{"compound": "Hf2VS6", "space_group": "R-3, rhombohedral", "system": "biaxially strained by +3% in the (0001) plane, cell otherwise fixed", "method": "HSE06+D3(BJ)", "magnetization M [μ_B/atom]": 0.11}
{"compound": "MgCoIrSn", "space_group": "F-43m", "system": "-1.5% biaxial strain in the (110) plane", "method": "vdW-DF-cx", "magnetization M [μ_B/atom]": 0.05}
{"compound": "UPtSn", "space_group": "P-62m, hexagonal", "system": "+0.5% [1-100] uniaxial strain", "method": "DFT (PBEsol)", "magnetization M [μ_B/atom]": 0.89}
{"compound": "Co7RhNi2", "space_group": "P3m1, trigonal", "method": "MVS", "magnetization M [μ_B/atom]": 1.51}
{"compound": "MoCu3Co2", "space_group": "P-6m2, hexagonal", "system": "at the lattice parameters of MoRu3Co2", "method": "mBEEF", "magnetization M [μ_B/atom]": 0.62}
{"compound": "MnCu5P", "space_group": "P4/mmm, tetragonal", "method": "hybrid DFT (HSE06)", "magnetization M [μ_B/atom]": 0.69}
{"compound": "UIn3", "space_group": "Pm-3m, cubic", "method": "DFT (PBEsol)", "remark": "not the ground state", "magnetization M [μ_B/atom]": 0.63}
{"compound": "Mn4C", "space_group": "Pm-3m", "method": "r²SCAN+rVV10", "magnetization M [μ_B/atom]": 2.44}
{"compound": "CrAs2", "space_group": "Pnnm, orthorhombic", "system": "ferromagnetic alignment", "method": "TM", "magnetization M [μ_B/atom]": 0.67}
{"compound": "Zr2CrWTa4C8", "space_group": "P-1, triclinic", "system": "(001) biaxial strain, ε = -1.5%", "method": "hybrid DFT (HSE06)", "magnetization M [μ_B/atom]": 0.14}
{"compound": "MgMnCu4Zn2", "space_group": "P4/mmm, tetragonal", "system": "biaxially strained by +3% in the (100) plane, cell otherwise fixed", "method": "DFT (PBEsol)", "magnetization M [μ_B/atom]": 0.00}
{"compound": "quadruple perovskite SrCu3Sn4O12", "method": "revTPSS", "magnetization M [μ_B/atom]": 0.15}
{"compound": "Co5Si", "space_group": "P-3m1", "method": "DFT (PBEsol)", "magnetization M [μ_B/atom]": 1.09}
{"compound": "Mn2RuGa3", "space_group": "P4/mmm", "method": "LDA (VWN)", "magnetization M [μ_B/atom]": 0.00}
{"compound": "C8H28F6N2O4V2", "space_group": "P-1", "system": "at 2 GPa", "method": "DD-r²SCANH", "magnetization M [μ_B/atom]": 0.04}
{"compound": "PbTi2ZrO6", "space_group": "Fm-3m, cubic", "system": "at a pressure of 8 GPa", "method": "SCAN", "remark": "doubtful: the run may have ended in a false, metastable or unconverged electronic or spin state", "magnetization M [μ_B/atom]": 0.00}